Simulation summary

Crystal	Symmetry	Functional	Result
SrCa4Zn5	P4/mmm	r²SCAN	plasma energy 5.41 eV; root-mean-square Fermi velocity 6.82 ×10⁵ m/s; ρλ 12.4 ×10⁻¹⁶ Ω m²; ħω_p,min 4.79 eV; maximum plasma energy ħω_p 5.69 eV; figure of merit ρλ along the optimal transport axis 11.2 ×10⁻¹⁶ Ω m²
Hg2TeO3	Pma2	HSE	calculated energy gap 2.97 eV